Relaxed structures from a DFT study of these cases:
- a regular Si-Si bond with added 2 Cl near the interface of nitrided SiO2 on Si(001)
- a regular Si-Si bond near the interface of nitrided SiO2 on Si(001)

They can include metastable forms and reference structures, such as a clean host or a free molecule. Learned potentials proposed many of the starting structures, and made any amorphous part.

A periodic cell (Cl2H5N9O79Si169, charge -1, net moment 1 μB), relaxed in HSE06:
264
Lattice="12.1738 0 0 0 12.1738 0 0.1774 0.0424 29.7856" pbc="T T T"
O 0.738 5.754 0.162
O 4.876 9.836 0.192
O 7.216 2.594 0.337
Si 1.613 0.297 0.382
Si 10.702 11.734 0.351
Si 8.764 3.048 0.58
Si 4.024 5.376 0.578
Si 10.772 7.883 0.618
Si 6.369 10.363 0.631
Si 5.783 1.914 0.682
O 1.29 3.4 0.665
Si 3.426 9.273 0.733
Si 8.5 6.992 0.751
Si 0.073 6.338 1.582
Si 9.795 1.262 1.755
Si 1.412 2.204 1.773
Si 10.945 9.882 1.822
Si 4.859 3.662 1.921
Si 8.616 4.962 1.908
Si 3.758 7.288 1.893
Si 7.354 8.64 1.919
Si 6.106 0.036 2.017
Si 2.422 10.933 1.969
Si 11.645 1.842 3.119
Si 10.564 5.441 3.107
Si 1.842 6.756 3.139
Si 8.03 0.613 3.231
Si 6.742 4.322 3.213
Si 3.084 2.967 3.266
Si 5.562 7.914 3.255
Si 9.171 9.286 3.257
Si 0.601 10.302 3.254
Si 4.24 11.639 3.308
Si 0.041 0.024 4.538
Si 7.385 2.473 4.543
Si 11.062 3.649 4.537
Si 2.435 4.882 4.495
Si 9.863 7.329 4.454
Si 6.153 6.103 4.612
Si 1.256 8.508 4.596
Si 4.902 9.758 4.574
Si 3.706 1.242 4.698
Si 8.582 11.026 4.672
Si 9.213 3.079 5.898
Si 0.67 4.277 5.922
Si 4.275 5.484 5.887
Si 8.034 6.721 5.874
Si 11.609 7.917 5.927
Si 3.092 9.133 5.933
Si 6.724 10.378 5.946
Si 1.841 0.622 5.959
Si 5.581 1.855 5.953
Si 10.437 11.611 5.965
Si 6.145 0.022 7.312
Si 9.813 1.266 7.289
Si 1.27 2.469 7.298
Si 4.923 3.683 7.276
Si 8.609 4.907 7.266
Si 0.053 6.098 7.284
Si 3.696 7.297 7.276
Si 7.38 8.532 7.255
Si 11.032 9.753 7.289
Si 2.481 10.96 7.285
Si 7.993 0.622 8.635
Si 3.104 3.065 8.648
Si 6.759 4.306 8.616
Si 5.541 7.91 8.61
Si 9.194 9.147 8.628
Si 4.301 11.586 8.644
Si 11.627 1.87 8.657
Si 10.416 5.51 8.652
Si 1.879 6.7 8.651
Si 0.684 10.343 8.655
Si 0.077 0.019 9.976
Si 3.687 1.235 10.002
Si 7.379 2.463 9.954
Si 11.036 3.699 10.01
Si 2.519 4.893 10.026
Si 6.151 6.115 10.006
Si 9.795 7.335 10.012
Si 1.277 8.517 10.021
Si 4.907 9.735 9.97
Si 8.594 10.963 9.988
Si 5.546 1.851 11.291
Si 9.197 3.085 11.322
Si 6.744 10.329 11.301
Si 10.441 11.571 11.321
Si 1.867 0.616 11.382
Si 0.694 4.279 11.378
Si 4.339 5.537 11.403
Si 7.972 6.709 11.372
Si 11.616 7.946 11.38
Si 3.1 9.127 11.38
Si 9.845 1.247 12.618
Si 6.114 12.166 12.598
Si 5.011 3.672 12.676
Si 8.598 4.876 12.724
Si 12.242 6.11 12.71
Si 7.332 8.533 12.713
Si 11.01 9.784 12.742
Si 2.427 10.934 12.737
Si 1.294 2.454 12.754
Si 3.731 7.363 12.818
Si 7.974 0.632 13.844
Si 3.215 3.048 14.009
Si 9.155 9.162 14.034
Si 4.309 11.526 13.983
Si 11.61 1.8 14.084
Si 6.801 4.244 14.116
Si 10.451 5.43 14.061
Si 1.844 6.743 14.118
Si 5.586 7.958 14.205
Si 0.617 10.361 14.191
Si 3.815 1.181 15.315
Si 7.514 2.358 15.326
Si 2.58 4.87 15.329
Si 9.793 7.308 15.328
Si 8.501 11.055 15.266
Si 6.206 6.037 15.528
Si 4.96 9.875 15.537
Si 12.165 0.037 15.553
Si 11.065 3.674 15.584
Si 1.173 8.515 15.583
Si 5.821 1.284 16.556
Si 1.929 0.885 16.68
Si 0.999 3.853 16.687
Si 4.188 5.836 16.736
Si 7.973 7.009 16.738
Si 6.618 11.209 16.679
Si 10.053 12.05 16.679
Si 9.448 2.224 16.84
Si 3.174 8.897 16.791
Si 11.345 8.115 16.855
H 10.848 9.519 16.854
O 3.721 7.376 17.009
O 7.226 8.498 17.018
O 1.702 2.437 17.13
Cl 10.24 5.041 17.164
H 5.597 1.842 17.916
O 8.549 3.003 18.026
O 0.94 4.813 17.996
O 2.341 12.138 17.975
O 4.186 5.197 18.244
Cl 11.228 2.063 18.31
N 9.901 11.259 18.252
N 2.974 9.494 18.434
O 0.393 10.491 18.395
N 7.142 10.797 18.358
Si 6.992 9.097 18.518
Si 1.934 10.811 18.806
Si 8.39 6.705 19.043
O 5.513 8.734 19.008
Si 8.439 11.611 19.137
Si 11.165 7.48 19.232
Si 11.171 10.574 19.215
O 8.136 1.003 19.488
Si 0.855 5.224 19.542
O 7.186 5.732 19.501
O 8.035 8.271 19.462
Si 8.248 2.624 19.557
O 0.418 6.794 19.636
Si 4.029 8.755 19.601
Si 3.781 5.621 19.762
N 9.914 6.28 19.765
O 6.803 3.216 20.047
O 3.666 7.223 19.961
N 10.966 9.018 20.067
O 2.33 5.023 20.18
O 11.86 4.403 20.3
O 1.965 11.073 20.403
O 11.307 11.693 20.396
Si 6.529 4.726 20.571
O 8.758 11.041 20.633
Si 10.331 4.817 20.697
O 4.944 4.993 20.7
N 9.338 3.314 20.771
O 4.02 9.64 20.968
Si 10.058 11.65 21.422
Si 2.898 10.601 21.63
Si 10.729 9.02 21.795
O 7.327 5.057 21.95
O 9.759 0.877 22.07
Si 9.292 2.397 22.276
O 10.458 5.314 22.262
O 9.42 8.205 22.277
O 3.471 11.949 22.312
O 10.494 10.5 22.447
O 12.027 8.473 22.603
O 2.134 9.743 22.756
O 7.844 2.254 23.047
O 5.84 0.518 23.095
O 10.391 2.97 23.305
Si 7.039 5.677 23.403
Si 10.979 4.452 23.525
O 5.443 5.553 23.494
Si 4.305 0.318 23.567
O 0.414 4.422 23.623
O 7.423 7.238 23.585
Si 0.93 9.127 23.615
Si 8.734 8.187 23.746
Si 6.983 1.245 23.988
O 2.889 5.256 24.02
O 3.84 1.762 24.173
O 8.373 9.668 24.329
O 7.907 0.092 24.595
O 7.777 4.798 24.551
O 1.418 7.941 24.6
O 0.357 10.287 24.575
Si 1.562 4.651 24.72
Si 4.363 5.44 24.651
H 9.651 7.557 24.689
O 4.167 11.393 24.751
O 10.363 4.988 24.918
O 10.275 11.456 25.109
O 6.173 1.97 25.235
Si 8.719 11.012 25.172
Si 4.618 2.463 25.44
O 4.647 4.083 25.49
O 4.516 6.787 25.532
O 1.88 3.315 25.565
Si 8.96 4.636 25.647
Si 11.649 10.921 25.751
O 1.089 5.672 25.855
O 5.356 9.391 25.92
Si 0.889 7.243 25.958
O 11.495 7.443 26.244
Si 4.356 10.657 26.157
O 9.022 3.147 26.282
Si 5.259 7.864 26.487
O 0.332 12.056 26.509
O 2.98 10.009 26.73
O 8.356 10.782 26.73
O 6.731 7.362 26.842
N 3.771 2.06 26.911
O 8.712 5.659 26.852
O 11.252 9.878 26.913
Si 2.286 2.943 27.087
O 1.69 7.793 27.235
O 9.211 8.195 27.273
Si 10.807 8.403 27.337
O 4.836 11.759 27.262
O 10.795 1.514 27.495
Si 8.148 7.006 27.505
Si 9.387 2.278 27.605
O 1.152 2.022 27.732
Si 2.862 8.743 27.743
Si 12.234 0.855 27.774
H 7.268 1.35 27.796
O 4.285 7.956 27.779
N 8.232 1.057 27.881
Si 4.204 0.862 28.06
O 2.328 4.242 28.077
Si 8.444 11.559 28.145
O 11.333 8.095 28.818
O 9.532 3.317 28.858
O 9.866 11.346 28.916
O 2.945 0.438 28.989
O 5.341 1.489 29.025
O 7.957 6.778 29.078
O 7.309 10.858 29.057
H 5.102 5.621 29.199
O 2.567 9.188 29.253
N 0.21 0.124 29.359
Si 2.083 4.692 29.632

A periodic cell (Cl2H5N9O79Si169, charge -1, net moment 1 μB), relaxed in HSE06:
264
Lattice="12.1738 0 0 0 12.1738 0 0.1774 0.0424 29.7856" pbc="T T T"
O 0.737 5.75 0.16
O 4.874 9.831 0.19
O 7.215 2.591 0.338
Si 10.7 11.73 0.35
Si 1.611 0.293 0.381
Si 8.763 3.045 0.58
Si 4.023 5.373 0.575
Si 10.77 7.877 0.614
Si 6.366 10.358 0.631
Si 5.781 1.911 0.682
O 1.288 3.397 0.666
Si 8.498 6.989 0.75
Si 3.424 9.269 0.732
Si 0.071 6.333 1.58
Si 9.794 1.258 1.754
Si 1.411 2.2 1.773
Si 10.946 9.877 1.817
Si 4.856 3.658 1.919
Si 8.614 4.959 1.907
Si 3.756 7.284 1.891
Si 7.353 8.636 1.919
Si 6.104 0.032 2.016
Si 2.422 10.93 1.968
Si 11.645 1.837 3.119
Si 10.563 5.435 3.105
Si 1.84 6.751 3.137
Si 8.03 0.609 3.229
Si 6.74 4.317 3.21
Si 3.083 2.963 3.266
Si 5.561 7.909 3.253
Si 9.172 9.281 3.252
Si 0.6 10.297 3.252
Si 4.239 11.636 3.307
Si 0.042 0.019 4.537
Si 7.385 2.469 4.54
Si 11.062 3.645 4.535
Si 2.434 4.878 4.494
Si 9.863 7.324 4.45
Si 6.152 6.098 4.609
Si 1.257 8.502 4.593
Si 4.902 9.754 4.571
Si 3.706 1.238 4.698
Si 8.585 11.021 4.667
Si 9.213 3.073 5.896
Si 0.67 4.272 5.921
Si 4.274 5.481 5.886
Si 8.034 6.715 5.869
Si 11.609 7.911 5.922
Si 3.093 9.128 5.929
Si 6.729 10.371 5.939
Si 1.842 0.615 5.959
Si 5.582 1.853 5.951
Si 10.438 11.605 5.963
Si 7.382 8.525 7.25
Si 6.152 0.015 7.303
Si 9.816 1.261 7.286
Si 1.272 2.464 7.297
Si 4.924 3.682 7.275
Si 8.61 4.903 7.263
Si 0.052 6.095 7.28
Si 3.696 7.295 7.276
Si 11.033 9.745 7.285
Si 2.482 10.952 7.284
Si 7.996 0.617 8.63
Si 3.107 3.062 8.646
Si 6.76 4.305 8.615
Si 10.416 5.505 8.649
Si 1.877 6.698 8.647
Si 5.544 7.906 8.608
Si 9.195 9.137 8.623
Si 4.312 11.577 8.631
Si 11.628 1.864 8.655
Si 0.684 10.33 8.654
Si 7.385 2.46 9.949
Si 3.704 1.224 9.985
Si 11.039 3.695 10.006
Si 2.515 4.892 10.021
Si 6.155 6.114 10.007
Si 9.795 7.329 10.011
Si 1.272 8.505 10.028
Si 4.909 9.731 9.969
Si 8.597 10.954 9.979
Si 0.081 12.182 9.968
Si 5.554 1.849 11.287
Si 9.2 3.081 11.317
Si 6.749 10.327 11.299
Si 10.441 11.56 11.31
Si 1.89 0.601 11.354
Si 0.696 4.27 11.376
Si 4.335 5.54 11.395
Si 7.974 6.711 11.378
Si 11.61 7.925 11.392
Si 3.102 9.118 11.377
Si 9.88 1.247 12.6
Si 6.126 12.169 12.6
Si 1.319 2.425 12.712
Si 5.004 3.674 12.663
Si 8.605 4.874 12.724
Si 12.223 6.082 12.732
Si 7.333 8.539 12.72
Si 11.008 9.776 12.738
Si 2.434 10.928 12.728
Si 3.727 7.358 12.82
Si 8.01 0.643 13.832
Si 11.649 1.83 14.044
Si 3.211 3.046 13.995
Si 9.155 9.169 14.046
Si 4.317 11.523 13.977
Si 6.787 4.278 14.103
Si 10.43 5.41 14.106
Si 1.837 6.734 14.118
Si 5.583 7.96 14.209
Si 0.621 10.343 14.18
Si 3.805 1.18 15.298
Si 7.401 2.349 15.273
Si 2.568 4.86 15.325
Si 9.782 7.31 15.347
Si 8.499 11.08 15.272
Si 12.172 0.034 15.504
Si 11.066 3.596 15.546
Si 6.201 6.05 15.544
Si 4.954 9.876 15.541
Si 1.165 8.503 15.584
Si 5.787 1.279 16.576
Si 1.919 0.866 16.654
Si 0.981 3.838 16.679
Si 4.174 5.828 16.738
Si 6.609 11.219 16.678
Si 10.078 12.043 16.68
Si 7.971 7.023 16.763
Si 3.166 8.892 16.792
H 10.877 9.564 16.806
Si 11.327 8.142 16.856
Si 9.799 2.253 17.034
O 3.714 7.371 17.009
O 7.22 8.517 17.022
O 1.666 2.409 17.11
Cl 10.339 5.192 17.235
H 5.574 1.868 17.923
O 8.664 3.011 17.996
O 0.975 4.762 18.013
O 2.34 12.124 17.95
O 4.17 5.193 18.247
N 9.908 11.262 18.255
N 2.966 9.488 18.436
O 0.388 10.491 18.401
N 7.14 10.822 18.353
Cl 11.31 1.996 18.54
Si 6.989 9.122 18.52
Si 1.932 10.809 18.799
O 5.509 8.762 19.008
Si 8.385 6.745 19.067
Si 8.441 11.632 19.129
Si 11.148 7.496 19.229
Si 11.172 10.573 19.228
O 8.143 1.033 19.454
Si 8.275 2.653 19.526
Si 0.848 5.234 19.536
O 7.159 5.799 19.526
O 8.034 8.318 19.473
O 0.411 6.804 19.591
Si 4.027 8.76 19.604
Si 3.773 5.622 19.767
N 9.892 6.33 19.822
O 6.822 3.26 19.961
O 3.684 7.225 19.965
N 10.962 9.027 20.079
O 2.317 5.048 20.198
O 11.846 4.44 20.314
O 1.969 11.088 20.393
O 11.309 11.688 20.412
Si 6.524 4.742 20.555
O 8.747 11.073 20.63
Si 10.318 4.854 20.715
O 4.934 4.976 20.696
N 9.332 3.339 20.77
O 4.011 9.644 20.971
Si 10.051 11.66 21.427
Si 2.889 10.608 21.627
Si 10.712 9.026 21.803
O 7.314 5.03 21.947
O 9.764 0.896 22.058
Si 9.281 2.41 22.27
O 10.445 5.327 22.286
O 9.404 8.211 22.281
O 3.46 11.953 22.314
O 10.468 10.506 22.455
O 12.008 8.477 22.614
O 2.115 9.749 22.745
O 7.83 2.25 23.033
O 5.832 0.512 23.094
O 10.37 2.979 23.311
Si 7.032 5.663 23.398
Si 10.969 4.455 23.539
O 5.437 5.54 23.492
Si 4.296 0.318 23.568
O 0.405 4.417 23.629
O 7.411 7.227 23.575
Si 0.921 9.13 23.615
Si 8.717 8.182 23.748
Si 6.977 1.242 23.983
O 2.883 5.25 24.018
O 3.836 1.764 24.173
O 8.357 9.661 24.335
O 7.777 4.79 24.546
O 7.904 0.09 24.589
Si 4.357 5.435 24.65
O 1.417 7.943 24.595
O 0.352 10.288 24.579
Si 1.557 4.647 24.721
H 9.632 7.547 24.691
O 4.156 11.393 24.752
O 10.362 4.984 24.938
O 10.266 11.449 25.11
O 6.17 1.969 25.231
Si 8.71 11.007 25.171
Si 4.615 2.462 25.44
O 4.642 4.082 25.494
O 4.511 6.786 25.526
O 1.875 3.312 25.567
Si 8.952 4.63 25.651
Si 11.641 10.918 25.754
O 1.089 5.673 25.854
O 5.347 9.389 25.915
Si 0.887 7.245 25.953
O 11.491 7.445 26.234
Si 4.35 10.657 26.157
O 9.012 3.14 26.283
Si 5.252 7.862 26.483
O 0.325 12.054 26.51
O 2.974 10.011 26.733
O 8.347 10.781 26.73
O 6.724 7.364 26.84
N 3.768 2.057 26.91
O 8.694 5.65 26.857
O 11.245 9.875 26.916
Si 2.283 2.939 27.087
O 1.683 7.796 27.232
O 9.206 8.188 27.268
Si 10.802 8.398 27.333
O 4.836 11.757 27.261
O 10.791 1.512 27.496
Si 8.139 7.004 27.504
Si 9.382 2.274 27.607
O 1.149 2.018 27.733
Si 2.856 8.743 27.742
Si 12.23 0.853 27.775
H 7.264 1.347 27.801
O 4.277 7.954 27.775
N 8.227 1.053 27.884
Si 4.202 0.859 28.059
O 2.326 4.239 28.077
Si 8.44 11.555 28.146
O 11.328 8.083 28.813
O 9.528 3.314 28.858
O 9.863 11.343 28.915
O 2.944 0.434 28.988
O 5.34 1.487 29.023
O 7.95 6.781 29.079
O 7.306 10.853 29.058
H 5.096 5.62 29.194
O 2.562 9.184 29.253
N 0.208 0.121 29.359
Si 2.082 4.688 29.632

A periodic cell (Cl2H5N9O79Si169, charge -2), relaxed in HSE06:
264
Lattice="12.1738 0 0 0 12.1738 0 0.1774 0.0424 29.7856" pbc="T T T"
O 0.735 5.747 0.16
O 4.874 9.829 0.19
O 7.214 2.589 0.338
Si 1.612 0.291 0.384
Si 10.7 11.727 0.352
Si 8.762 3.042 0.586
Si 4.022 5.368 0.58
Si 10.77 7.876 0.617
Si 6.367 10.355 0.633
Si 5.781 1.908 0.686
O 1.284 3.393 0.667
Si 3.423 9.268 0.733
Si 8.497 6.987 0.753
Si 0.069 6.329 1.582
Si 9.793 1.254 1.757
Si 1.41 2.196 1.776
Si 10.946 9.874 1.82
Si 4.856 3.654 1.925
Si 8.613 4.957 1.91
Si 3.755 7.281 1.891
Si 7.352 8.634 1.922
Si 6.104 0.029 2.018
Si 2.422 10.927 1.971
Si 11.643 1.831 3.122
Si 10.562 5.431 3.108
Si 1.839 6.746 3.138
Si 8.029 0.604 3.233
Si 6.74 4.313 3.215
Si 3.081 2.957 3.27
Si 5.559 7.905 3.255
Si 9.172 9.277 3.256
Si 0.6 10.293 3.255
Si 4.239 11.632 3.31
Si 0.04 0.014 4.541
Si 7.383 2.463 4.545
Si 11.06 3.64 4.538
Si 2.432 4.873 4.497
Si 9.862 7.319 4.454
Si 6.15 6.094 4.612
Si 1.256 8.497 4.596
Si 4.901 9.749 4.575
Si 3.704 1.233 4.702
Si 8.584 11.016 4.672
Si 9.212 3.068 5.901
Si 0.668 4.266 5.924
Si 4.273 5.474 5.889
Si 8.032 6.708 5.873
Si 11.608 7.905 5.926
Si 3.092 9.122 5.933
Si 6.728 10.364 5.944
Si 1.84 0.609 5.963
Si 5.58 1.846 5.956
Si 10.436 11.6 5.969
Si 9.813 1.256 7.292
Si 1.268 2.458 7.301
Si 4.922 3.675 7.28
Si 8.607 4.897 7.269
Si 0.05 6.088 7.285
Si 3.695 7.287 7.278
Si 7.38 8.517 7.255
Si 11.031 9.739 7.29
Si 2.479 10.946 7.288
Si 6.151 12.182 7.308
Si 7.993 0.611 8.638
Si 3.104 3.055 8.65
Si 6.758 4.297 8.622
Si 1.877 6.69 8.65
Si 5.543 7.895 8.613
Si 9.194 9.129 8.628
Si 4.31 11.569 8.635
Si 11.626 1.859 8.661
Si 10.414 5.499 8.655
Si 0.681 10.325 8.659
Si 3.701 1.217 9.987
Si 7.381 2.453 9.96
Si 11.035 3.69 10.014
Si 2.514 4.886 10.026
Si 6.155 6.106 10.017
Si 9.793 7.321 10.02
Si 1.269 8.497 10.03
Si 4.905 9.72 9.97
Si 8.596 10.944 9.983
Si 0.076 12.176 9.975
Si 5.546 1.842 11.294
Si 9.198 3.073 11.329
Si 6.744 10.315 11.296
Si 10.435 11.556 11.319
Si 1.888 0.595 11.356
Si 0.694 4.267 11.38
Si 4.334 5.526 11.404
Si 7.975 6.697 11.391
Si 11.61 7.92 11.398
Si 3.097 9.108 11.38
Si 9.864 1.236 12.615
Si 6.128 12.154 12.594
Si 1.316 2.421 12.712
Si 5.007 3.667 12.68
Si 8.605 4.862 12.744
Si 12.22 6.078 12.739
Si 7.333 8.532 12.723
Si 11.004 9.77 12.745
Si 2.425 10.918 12.729
Si 3.724 7.347 12.825
Si 7.981 0.643 13.84
Si 11.647 1.832 14.042
Si 3.202 3.041 14
Si 4.314 11.507 13.964
Si 6.792 4.232 14.121
Si 10.443 5.386 14.122
Si 1.836 6.723 14.127
Si 9.148 9.171 14.052
Si 5.582 7.947 14.211
Si 0.611 10.354 14.191
Si 3.801 1.16 15.284
Si 7.49 2.349 15.343
Si 2.54 4.844 15.345
Si 9.783 7.302 15.34
Si 8.539 11.096 15.279
Si 12.17 0.056 15.515
Si 6.197 6.027 15.539
Si 4.963 9.87 15.535
Si 11.067 3.575 15.583
Si 1.163 8.504 15.583
Si 5.783 1.279 16.53
Si 1.93 0.856 16.649
Si 0.967 3.794 16.722
Si 4.167 5.816 16.738
Si 6.625 11.226 16.651
Si 10.091 12.156 16.692
Si 9.441 2.336 16.754
Si 7.967 7.013 16.754
Si 11.315 8.158 16.847
Si 3.171 8.886 16.788
H 10.88 9.584 16.797
O 3.718 7.365 17.008
O 7.219 8.508 17.015
O 1.757 2.408 17.102
Cl 10.465 5.254 17.245
H 5.557 1.83 17.894
O 2.363 12.107 17.938
O 8.673 3.137 18.021
O 1.034 4.729 18.048
N 9.915 11.299 18.237
O 4.172 5.195 18.257
N 7.15 10.833 18.334
Cl 11.342 1.969 18.43
N 2.97 9.478 18.436
O 0.394 10.492 18.394
Si 7.002 9.135 18.506
Si 1.937 10.806 18.791
O 5.524 8.784 19.01
Si 8.389 6.745 19.061
Si 8.448 11.662 19.098
Si 11.149 7.502 19.21
Si 11.17 10.598 19.205
O 8.155 1.065 19.406
Si 8.309 2.682 19.511
Si 0.861 5.237 19.549
O 7.156 5.816 19.543
O 8.047 8.324 19.457
O 0.413 6.809 19.574
Si 4.041 8.765 19.599
Si 3.784 5.626 19.776
N 9.893 6.337 19.826
O 6.847 3.262 19.987
O 3.715 7.231 19.974
N 10.956 9.041 20.059
O 2.326 5.079 20.234
O 11.861 4.459 20.343
O 1.973 11.087 20.387
O 11.316 11.688 20.411
Si 6.533 4.743 20.56
O 8.739 11.108 20.609
Si 10.328 4.863 20.715
O 4.942 4.972 20.707
N 9.348 3.351 20.782
O 4.017 9.647 20.973
Si 10.048 11.674 21.408
Si 2.89 10.609 21.618
Si 10.701 9.04 21.776
O 7.32 5.038 21.958
O 9.764 0.902 22.065
Si 9.291 2.419 22.266
O 10.441 5.338 22.296
O 9.398 8.219 22.268
O 3.46 11.953 22.316
O 10.444 10.514 22.442
O 11.996 8.494 22.6
O 2.115 9.755 22.745
O 7.84 2.259 23.042
O 5.835 0.522 23.092
O 10.372 2.983 23.323
Si 7.039 5.669 23.403
Si 10.967 4.461 23.539
O 5.442 5.554 23.503
Si 4.3 0.321 23.562
O 0.404 4.425 23.636
O 7.422 7.231 23.593
Si 0.911 9.137 23.6
Si 8.728 8.189 23.739
Si 6.982 1.25 23.98
O 2.886 5.252 24.02
O 3.836 1.764 24.174
O 8.358 9.663 24.337
O 7.897 0.092 24.596
O 7.774 4.794 24.558
O 1.401 7.946 24.584
O 0.349 10.292 24.575
Si 1.558 4.652 24.722
Si 4.359 5.438 24.653
H 9.655 7.564 24.679
O 4.168 11.398 24.752
O 10.364 4.988 24.945
O 10.264 11.457 25.114
O 6.171 1.972 25.232
Si 8.709 11.011 25.169
Si 4.617 2.463 25.439
O 4.642 4.083 25.496
O 4.505 6.786 25.537
O 1.874 3.317 25.57
Si 8.954 4.632 25.655
Si 11.639 10.919 25.75
O 1.099 5.68 25.858
Si 0.884 7.251 25.946
O 5.35 9.39 25.918
O 11.489 7.44 26.24
Si 4.357 10.661 26.156
O 9.013 3.142 26.29
Si 5.251 7.863 26.486
O 0.324 12.051 26.512
O 2.979 10.019 26.732
O 8.347 10.781 26.73
O 6.722 7.362 26.846
N 3.769 2.057 26.911
O 8.698 5.65 26.864
O 11.243 9.874 26.911
Si 2.284 2.939 27.088
O 1.682 7.81 27.222
O 9.204 8.188 27.272
Si 10.801 8.398 27.334
O 4.84 11.759 27.263
O 10.793 1.512 27.501
Si 8.139 7.002 27.508
Si 9.383 2.273 27.611
O 1.15 2.016 27.732
Si 2.856 8.751 27.74
Si 12.231 0.85 27.777
H 7.266 1.344 27.799
O 4.276 7.96 27.778
N 8.229 1.052 27.888
Si 4.203 0.86 28.06
O 2.327 4.236 28.081
Si 8.441 11.553 28.146
O 11.327 8.087 28.814
O 9.53 3.312 28.863
O 9.864 11.34 28.915
O 2.944 0.433 28.989
O 5.339 1.488 29.025
O 7.948 6.781 29.082
O 7.308 10.85 29.059
H 5.095 5.609 29.197
O 2.562 9.188 29.252
N 0.209 0.118 29.361
Si 2.081 4.684 29.636
